## spinel cadmium gallate
r2SCAN meta-GGA results
density: 6.57 g/cm³
E_hull (compound itself excluded from the hull): -12 meV/atom
cohesive energy: 4.45 eV atom⁻¹
lab value: density 6.62 g/cm³ (spinel, X-ray density)

## Ca12Fe8Zr7TiSi4O48 in #2
r²SCAN+U results
K0: 129 GPa